Simulation summary

HfRh6Sb (space group P4/mmm), neutral C interstitial, 32-atom cell
functional: r2SCAN+SOC
density of states within about 0.4 eV of the Fermi level: 0.640 states/eV per atom

MnP-type MoAs (space group Pnma)
functional: GGA-PBEsol
density of states within about 0.4 eV of the Fermi level: 0.647 states/eV per atom
shear modulus (Hill average): 91.49 GPa
Young's modulus (Hill average): 236.8 GPa
Poisson's ratio (Hill average): 0.294
longitudinal speed of sound in a polycrystal: 5.924 km/s
transverse speed of sound in a polycrystal: 3.198 km/s

V2Pt3 (space group I4/mmm)
functional: r2SCAN+SOC
density of states within about 0.4 eV of the Fermi level: 0.755 states/eV per atom

ScNb2Rh9 (space group P4/mmm), platinum replacing rhodium (site 4 of 4), 11.1% Pt
functional: HSE
density of states within about 0.4 eV of the Fermi level: 0.445 states/eV per atom

SrMg2Pt (space group R3m)
functional: GGA-PBEsol
density of states within about 0.4 eV of the Fermi level: 0.540 states/eV per atom

L12 PdCu3, indium replacing copper, 1 in 24
functional: GGA-PBEsol
density of states within about 0.4 eV of the Fermi level: 0.320 states/eV per atom

Ti2MoWGe4Si4 (space group C222)
functional: vdW-DF3-opt2
density of states within about 0.4 eV of the Fermi level: 0.400 states/eV per atom

V3Cr2 (space group I4/mmm)
functional: HSE12
density of states within about 0.4 eV of the Fermi level: 0.859 states/eV per atom

CaW2B6 (space group Immm), aluminum replacing boron (8-fold site), 1 in 18
functional: r2SCAN+SOC
density of states within about 0.4 eV of the Fermi level: 0.282 states/eV per atom

Ca2Zn4AlGe3 (space group P-4m2), neutral germanium monovacancy (4-fold site), 40-atom cell
functional: HSE
density of states within about 0.4 eV of the Fermi level: 0.180 states/eV per atom

ZrNbGe2Sb2 (space group P4mm), neutral Nb-on-Zr antisite, 24-atom cell
functional: HSEsol
density of states within about 0.4 eV of the Fermi level: 0.244 states/eV per atom

Fe6Co3Pt4Ni3 (space group Cmmm), iridium replacing cobalt (next to 8 Fe and 4 Pt), 1 in 6
functional: HSE
density of states within about 0.4 eV of the Fermi level: 0.244 states/eV per atom
spin polarisation near the Fermi level: -29.35 %
net spin moment of the cell: 58.91 μB
largest spin moment on one atom: 3.526 μB

Ge6Si5C (space group Pm), As substituting for Ge (site 2 of 6), 1 in 12
functional: GGA-PBEsol
density of states within about 0.4 eV of the Fermi level: 0.135 states/eV per atom

Y4AsSe3 (space group Cmmm)
functional: HSE
density of states within about 0.4 eV of the Fermi level: 0.353 states/eV per atom

La6BiAs3Te2 (space group P-1), neutral arsenic monovacancy (site 1 of 2), 36-atom cell
functional: HSE
density of states within about 0.4 eV of the Fermi level: 0.350 states/eV per atom

CaMg4Rh (space group Pmma), neutral magnesium monovacancy (5-fold site), 24-atom cell
functional: OFR2
density of states within about 0.4 eV of the Fermi level: 0.532 states/eV per atom